DFT results

compound & symmetry & system & theory & remark & isotropic ⁹¹Zr hyperfine coupling a [MHz] \\
\hline
monoclinic ZrO2 & P21/c & Cl on O's site next to Si on Zr's site, charge 0, spin 1/2, on the O site with 3 Zr at a mean 2.09 Å, about C1 symmetry, nucleus: Zr with 7 O at 2.07 to 2.27 Å, 3.18 Å from the atom with the most spin & PBEsol on HSE06 geometries & hardly checked against measurements for such a metal; this charge is never the stable one; much of the isotropic part may be the PAW potential's error; the isotropic part is numerically unsure by about 3 MHz; the orbital term is left out, and may be large; the isotropic part lacks core polarization & 22.4 \\
ordered Hf₀.₅Zr₀.₅O₂ & No. 7 & (Y_Hf–La_Hf) defect complex, polar orthorhombic phase, Hf and Zr in alternate (001) planes, charge -1, spin 1/2, about C1 symmetry, nucleus: Zr with 7 O at 2.03 to 2.28 Å, 2.07 Å from the atom with the most spin & r2SCAN on HSE06 geometries & this charge is never the stable one; the isotropic part is numerically unsure by about 3 MHz; the isotropic part lacks core polarization; in a test radical the isotropic part was over 25% off the all-electron value & 12.7 \\